Simulation summary

| Compound | Space group | Case | Method | Remark | Result |
|---|---|---|---|---|---|
| Al3PAs2 | No. 5 | V_P[0], 48-atom cell | mTASK | doubtful: the moment doesn't fit the electron count, so bands are partly filled on this k-mesh | total spin moment per cell 1.255 μB; largest on-site spin moment 0.065 μB |
| SrFeGa4 | No. 51 | Ge_Ga (4-fold site), 1 in 16 | HSE03 | doubtful: a label or description may not fit the structure that was computed | total spin moment per cell 7.798 μB |
| Ag3TeSe3Br | No. 160 | P_Se, 1 in 12 | SCAN+rVV10 | - | total spin moment per cell 1 μB; largest on-site spin moment 0.243 μB |
| skutterudite PrFe4As12 | - | As_Fe[0], 34-atom cell | vdW-DF2 | doubtful | total spin moment per cell 4.994 μB |
| alpha-V2O5 | Pmmn | Br substituting for O (1-fold site), 1 in 20 | DFT-PBEsol | - | total spin moment per cell 1 μB; largest on-site spin moment 0.193 μB |
| Mg3N2 | Ia-3 | Ni substituting for Mg, 1 in 24 | DFT (r2SCAN) | - | total spin moment per cell 2 μB; largest on-site spin moment 1.464 μB |
| MgCrO4 | C2/m | neutral O vacancy (site 2 of 5), 24-atom cell | SCAN | - | total spin moment per cell 2.001 μB; largest on-site spin moment 1.906 μB |
| γ-H4NI | - | V_I[0], 48-atom cell | DFT (r2SCAN) | - | total spin moment per cell 1 μB; largest on-site spin moment 0.025 μB |